VPd₂ (space group Immm, no. 71); PBEsol+DMFT; largest persistent d-electron local moment in the paramagnet 0.582 Bohr magnetons; largest unscreened (instantaneous) d-shell local moment 2.075 Bohr magnetons; mass enhancement m*/m 1.453